Computed values

According to GW (G0W0@HSE06), Pb₂AlTaO₆ (space group No. 123) has a calculated min. direct gap of 3.088 eV and a median optical excitation energy of 7.990 eV. At the PBEsol level, Hf2IrSi2 (space group C2/m) (at 4 GPa) shows a DOS within ~0.2 eV of E_F of 0.461 states/eV per atom. According to WC, Cd₂GeO₄ (space group No. 139) (remark: doubtful) has an orientationally averaged effective hole mass (harmonic average) of 1.603 mₑ. At the r2SCAN+D3(BJ) level, C₁₄H₁₂Cl₆Si₂ (space group No. 2) (remark: doubtful) shows an electron effective mass of 2.57 mₑ. According to r2SCAN, SrPb₅Te₆ (space group No. 12) has a ⟨d⟩ from the Pb site to its 6 NNs of 3.279 Å. At the r2SCAN level, InBi2 (space group P6/mmm) (+1.6% uniaxial strain along [1-100]) shows a lattice constant a of 5.751 Å, a c lattice constant of 3.355 Å, a calculated density of 9.420 g/cm^3, an average distance from each atom to its closest neighbor of 3.307 Å, a shortest Bi nearest-neighbour distance of 3.284 Å and a longest center-to-vertex distance in the Bi coordination polyhedron of 3.784 Å. At the N12 level, Ir₄Co (space group No. 166) shows a DOS within ~0.2 eV of E_F of 1.082 states/eV per atom, a spin polarization ratio near the Fermi energy of -9.03 % and a largest on-site spin moment of 1.362 μ_B. According to GW (G0W0@PBE), BaPbHf2O6 (space group Pmm2) has a calculated band-gap energy of 4.3 eV.